formula & space group & case & functional & remark & highest optical phonon frequency at Γ [cm^-1] \\
\hline
intermetallic TaNbPt2Pd8 & C2/m, No. 12 & +4.5% uniaxial deformation along [100], cell otherwise fixed & PBEsol & without LO-TO splitting & 196 \\
Sr2PbO4 (strontium lead oxide) & P2_1/m, No. 11 & at 4 gigapascals & PBEsol & without LO-TO splitting & 657 \\
intermetallic Zr4Mo4Al3Ga & Amm2, No. 38 & ε_biax = +1.2% in the (001) plane & PBEsol & without LO-TO splitting & 357 \\
Cd4HgSeTe4 & R3m & - & Stillinger-Weber (force field) & without LO-TO splitting & 234 \\
Hf3TaO (hafnium tantalum oxide) & Pm-3m, No. 221 & uniaxial strain ε = +3% along [110] & HSE06 & without LO-TO splitting & 505 \\
ScHf2B6 (scandium hafnium boride) & P6/mmm, No. 191 & - & PBEsol & without LO-TO splitting & 835 \\
RuPbTeO6 & P312, No. 149 & - & SevenNet-0 (machine-learned potential) & without LO-TO splitting & 559 \\
ordered Hg0.75Zn0.25Te & Amm2, No. 38 & at 4 gigapascals & MACE-MPA-0+D3(BJ) (machine-learned potential) & without LO-TO splitting & 188 \\
AlW2C2 & Immm & - & HSE06 & without LO-TO splitting & 732 \\
In3AuAs2Te2 & P-4m2, No. 115 & at 4 gigapascals & PBEsol+D4 & without LO-TO splitting & 234 \\
intermetallic Li5Pd & P-62m, No. 189 & - & HSE06 & without LO-TO splitting & 419 \\
cubic ZnO2 & - & - & HSE06 & without LO-TO splitting & 972 \\
intermetallic V2Al & Cmcm, No. 63 & at 3 gigapascals & HSE06 & without LO-TO splitting & 400 \\
Al2Ga2Cd3ZnCa2 & C2, No. 5 & shear strain of +0.75% between the [001] and [010] directions & PBEsol & without LO-TO splitting & 266 \\
InAl4As2Sb3 & Cm & +2% uniaxial strain along [010], other dimensions held & PBEsol & without LO-TO splitting & 331 \\
ordered Rb0.5Li0.5O3 & C2/m, No. 12 & - & MACE-MPA-0 (machine-learned potential) & doubtful: it relaxed to a cell whose proportions differ from the given one's by over 8%; without LO-TO splitting & 1277 \\
intermetallic TiWCoCu & Pmmm, No. 47 & uniaxial strain ε = +1% along [001] & HISS & without LO-TO splitting & 356 \\
SrCaPt3Zn & R3m & at 5 GPa & PBEsol & without LO-TO splitting & 252 \\
TiIrCoGe (titanium iridium cobalt germanide) & I-4m2, No. 119 & uniaxial strain ε = +1% along [001] & PET-OMat-S (machine-learned potential) & without LO-TO splitting & 276 \\
intermetallic Ti2MoRu & Fm-3m, No. 225 & - & PBEsol & without LO-TO splitting & 275 \\
layered NbLiO2 & - & -3% uniaxial deformation along [11-20], cell otherwise fixed & PBEsol & without LO-TO splitting & 726 \\
PbSn & R-3m & -1% uniaxial strain along [1-100] & PBEsol & without LO-TO splitting & 161 \\
SrGeP & P4/nmm, No. 129 & - & MACE-MPA-0 (machine-learned potential) & without LO-TO splitting & 365 \\
Sb2Se2Te & R3m, No. 160 & - & rVV10 & without LO-TO splitting & 178 \\